formula & space group & system & method & remark & result \\
\hline
AgZn2GaTe4 & I-42m & - & HSE06 & - & calculated smallest direct gap 1.72 eV \\
LiTiWCo$_2$As$_3$ & No. 156 & - & r²SCAN & - & calculated electronic band gap 0.57 eV \\
ZnSb2 & Pna21 & carriers: electrons & full matrix elements in PBEsol, on HSE06's bands & not converged & electron mobility calculated with full electron–phonon matrix elements 340 cm²/Vs \\
LaNiP$_2$ & No. 62 & - & r²SCAN & - & ρ 5.77 g/cm3; signed distance to the hull of all other phases (positive above) 77 meV/atom; atomization energy per atom 4.94 eV/atom; DOS(E$_F$) 0.69 per eV per atom \\